Computed values

Pb3 Se2 Sn3 Te4 (Pm) was studied in HSE06 hybrid DFT, where its mean interatomic distance between selenium and its 6 nearest neighbouring atoms equals 3.105 Å.